[PBE0-D3(BJ)//ωB97X-D3(BJ)] gas-phase dissociation LaCp2(SiH3) → LaCp(SiH3) + Cp (remark: not checked against measurements): BDE at 0 K = 4.31 eV